First-principles data

The (010) face of Mg3Te2Se (Cc) (against: InP) was studied in r2SCAN+rVV10, where its ionization energy (IE) calculated with a semilocal XC functional equals 6.17 eV and its electron affinity E_ea calculated with a semilocal XC functional equals 3.23 eV. RbLaGeO4 (Pnma) was studied in HSE06, where its calculated direct band gap equals 5.25 eV. When V2O5 (Pmmn) is measured, the bulk modulus is 50 GPa. V2O5 (vanadium pentoxide) (P4_2/m) was studied in r2SCAN+D4, where its bulk modulus B equals 78 GPa. BaGe(BO3)2 (R-3c) was studied in r2SCAN+rVV10, where its density equals 4.69 g/cm3, its ΔE vs. competing phases equals 19 meV atom⁻¹ and its cohesion energy equals 6.19 eV per atom. The (10-11) surface of Zr2(CN2)N2 (P-3m1) was studied in r2SCAN, where its r2SCAN energy change on adsorption of CH4 without dissociation equals -0.14 eV. SrNdGaO4 (Cmcm) was studied in r2SCAN, where its conduction-band density of states effective mass equals 0.52 m₀, its valence-band DOS effective mass equals 5.49 m₀, its r²SCAN mean hole effective mass m_h* equals 2.34 m₀, its minimum interband spacing to the next-higher band over near-edge electron states equals 0.94 eV, its minimum directional electron effective mass equals 0.47 m₀ and its electron effective mass in the heaviest direction equals 0.64 m₀. MgAl2Te4 (I-42m) was studied in the study of doping limits (r2SCAN+rVV10, against HSE06's band edges), where its p-type pinning energy relative to the VBM equals 0.73 eV, its n-type doping limit below the conduction band minimum equals 0.55 eV and its minimum of the electron and hole doping limits equals 0.55 eV. Li2Ni2B (Immm) was studied in r2SCAN, where its magnetic moment per atom equals 0.00 μB/atom. Within HSE06, Ge7Si25 (P1) is found to have a calculated electronic band gap of 1.08 eV. Within r2SCAN, the (130) face of Pt3AgSn4 (Cmce) is found to have a surface energy per unit area of 0.98 J m-2. Within r2SCAN+rVV10, ordered Ge0.25Si0.75C (I-42m) is found to have a heat of formation of -0.16 eV per atom. Within r2SCAN+rVV10, LiMg2AlTeSe3 (R-3m) is found to have a G of 20 GPa and an E of 51 GPa.